crystal, symmetry, system, method, remark, result, measured
B2 Mo₀.₅W₀.₅, -, "m/n superlattice, m = 1, n = 1", optB88-vdW, -, average DOS within approximately ±0.4 eV of the Fermi level 0.543 states/eV per atom; modulus of rigidity (Hill average) 132.7 GPa; polycrystalline Young's modulus (Hill) 344.2 GPa; VRH Poisson's ratio 0.297; polycrystalline longitudinal sound velocity 5.613 km s⁻¹; v_t (polycrystal) 3.015 km s⁻¹, -
BCCoSc, "Pmm2, orthorhombic", "m/n superlattice, m = 1, n = 1", PBEsol, -, average DOS within approximately ±0.4 eV of the Fermi level 0.560 states/eV per atom; modulus of rigidity (Hill average) 69.44 GPa; polycrystalline Young's modulus (Hill) 181.9 GPa; VRH Poisson's ratio 0.310; polycrystalline longitudinal sound velocity 7.168 km s⁻¹; v_t (polycrystal) 3.763 km s⁻¹, -
AuCuGaGeLa, "Imm2, orthorhombic", "m/n superlattice, m = 3, n = 3", PBEsol, -, average DOS within approximately ±0.4 eV of the Fermi level 0.424 states/eV per atom, -
Ru4SiGe, P21/c, 2 + 2 superlattice, HSE06, -, average DOS within approximately ±0.4 eV of the Fermi level 0.526 states/eV per atom, -
Ag₂LiPSbYb, "P3m1, trigonal", "m/n superlattice, m = 1, n = 1", HSE06, -, average DOS within approximately ±0.4 eV of the Fermi level 0.380 states/eV per atom, -
Ti2Cr, I4/mmm, -, PBEsol, -, average DOS within approximately ±0.4 eV of the Fermi level 1.639 states/eV per atom, -
AsBiInP, "R3m, rhombohedral", "m/n superlattice, m = 1, n = 1", WC, -, average DOS within approximately ±0.4 eV of the Fermi level 0.424 states/eV per atom, -
Ca2Ni3CuGe2, P3m1, -, WC, -, average DOS within approximately ±0.4 eV of the Fermi level 0.521 states/eV per atom, -
CoNiRh₆, "P4/mmm, tetragonal", "m/n superlattice, m = 1, n = 1", r²SCAN, -, average DOS within approximately ±0.4 eV of the Fermi level 1.465 states/eV per atom; spin polarisation near the Fermi level -1.22 %; highest spin magnetic moment among all atomic sites 0.948 μB, -
Ta3Nb3Zn2, R32, 1 + 1 superlattice, revTPSS, -, average DOS within approximately ±0.4 eV of the Fermi level 1.250 states/eV per atom, -
Ca₂CdGa₆Li, "P4̄m2, tetragonal", "m/n superlattice, m = 1, n = 1", r²SCAN, -, average DOS within approximately ±0.4 eV of the Fermi level 0.283 states/eV per atom, -
B₈CrW, "P2/m, monoclinic", "m/n superlattice, m = 1, n = 1", r2SCAN+rVV10, -, average DOS within approximately ±0.4 eV of the Fermi level 0.117 states/eV per atom, -
ordered Ba₀.₅Sr₀.₅Sb₂, "P1̄, triclinic", "m/n superlattice, m = 2, n = 2", PBEsol, -, average DOS within approximately ±0.4 eV of the Fermi level 0.300 states/eV per atom, -
Co2CuPtNi2Si6, Pc, 2 + 2 superlattice, v2-sregTM, -, average DOS within approximately ±0.4 eV of the Fermi level 0.473 states/eV per atom, -
3R-niobium disulfide, "R3m, rhombohedral", -, GFN1-xTB (tight binding), doubtful: it relaxed to a cell whose proportions differ from the given one's by over 8%, average DOS within approximately ±0.4 eV of the Fermi level 0.992 states/eV per atom; C11 106.0 GPa; C12 40.87 GPa; C13 22.45 GPa; C33 159.5 GPa; C44 -18.58 GPa, -
CuLuSi, "P6₃/mmc, hexagonal", -, r²SCAN, -, average DOS within approximately ±0.4 eV of the Fermi level 0.344 states/eV per atom, -
VTe₂ (vanadium ditelluride), "P3̄m1, trigonal", -, rVV10, -, average DOS within approximately ±0.4 eV of the Fermi level 0.874 states/eV per atom; spin polarisation near the Fermi level 62.98 %; modulus of rigidity (Hill average) 9.32 GPa; polycrystalline Young's modulus (Hill) 25.72 GPa; C11 53.76 GPa; C12 43.21 GPa, -
NbNi₃Ta, "P2₁/m, monoclinic", "m/n superlattice, m = 2, n = 2", r²SCAN, -, average DOS within approximately ±0.4 eV of the Fermi level 0.535 states/eV per atom, -
Fe2Ga, P-3m1, -, LDA, -, average DOS within approximately ±0.4 eV of the Fermi level 0.652 states/eV per atom; spin polarisation near the Fermi level -19.78 %; highest spin magnetic moment among all atomic sites 2.092 μB; magnetocrystalline anisotropy energy E_MCA (positive favors an easy axis) -0.052 meV per atom; E_MCA/V (easy axis positive) -0.731 MJ/m³; element-resolved orbital moment for the most magnetic element 0.044 μB, -
6R-tantalum disulfide, -, -, rVV10, -, average DOS within approximately ±0.4 eV of the Fermi level 0.542 states/eV per atom, -
Co₄CuRhTi₂, "P4/mmm, tetragonal", "m/n superlattice, m = 1, n = 1", PBEsol, -, average DOS within approximately ±0.4 eV of the Fermi level 1.147 states/eV per atom; spin polarisation near the Fermi level -14.01 %; highest spin magnetic moment among all atomic sites 0.265 μB, -
Ag3Au3Sn2, Pmm2, 1 + 1 superlattice, rev-vdW-DF2, -, average DOS within approximately ±0.4 eV of the Fermi level 0.305 states/eV per atom, -
AgO, C2/m, -, TASK, -, average DOS within approximately ±0.4 eV of the Fermi level 0.374 states/eV per atom, -
AsSeU, "P4/nmm, tetragonal", -, LDA, -, average DOS within approximately ±0.4 eV of the Fermi level 1.936 states/eV per atom; spin polarisation near the Fermi level 75.18 %; highest spin magnetic moment among all atomic sites 1.923 μB, "ordered moment = 1.5 μB (ZrSiS type, for U)"
CoMnN₂, "P4̄m2, tetragonal", "m/n superlattice, m = 1, n = 1", optB86b-vdW, -, average DOS within approximately ±0.4 eV of the Fermi level 0.805 states/eV per atom, -
Ni2CuSn, Amm2, -, LDA, -, average DOS within approximately ±0.4 eV of the Fermi level 0.575 states/eV per atom, -
Bi₂GeHf₃Zr₃, "P6̄, hexagonal", "m/n superlattice, m = 1, n = 1", PBEsol, -, average DOS within approximately ±0.4 eV of the Fermi level 0.768 states/eV per atom, -
Co₄SnU, "F4̄3m, cubic", -, PBEsol, -, average DOS within approximately ±0.4 eV of the Fermi level 1.391 states/eV per atom, -
C15 TiCo2, Fd-3m, -, vdW-DF-cx, -, average DOS within approximately ±0.4 eV of the Fermi level 1.408 states/eV per atom, -
Co₂FeNiZr₈, "P42₁2, tetragonal", "m/n superlattice, m = 2, n = 2", r²SCAN, -, average DOS within approximately ±0.4 eV of the Fermi level 1.037 states/eV per atom, -
FeNb₂, "I4/mmm, tetragonal", -, v2-sregTM, -, average DOS within approximately ±0.4 eV of the Fermi level 0.868 states/eV per atom; spin polarisation near the Fermi level 33.65 %; highest spin magnetic moment among all atomic sites 1.371 μB, -
CoFeRu₄Sc₆, "Pmmm, orthorhombic", "m/n superlattice, m = 1, n = 1", HISS, -, average DOS within approximately ±0.4 eV of the Fermi level 0.434 states/eV per atom; spin polarisation near the Fermi level -25.12 %; highest spin magnetic moment among all atomic sites 3.092 μB, -